crystal; symmetry; method; Φ_monolayer [eV]; single-layer total magnetization [μB per formula unit]; monolayer thickness t (top to bottom atomic plane) [Å]; relaxation strain of the exfoliated layer [%]; interlayer d-spacing of the bulk [Å]; shortest interlayer contact distance d_min [Å]
NiCa2O3Br; P4/nmm; r2SCAN+U+rVV10; 6.60; 1; 12.07; -0.2; 14.83; 3.87